## Co2Si2Ge in P-3m1, No. 164
GGA-PBEsol results
energy of formation: -0.4 eV per atom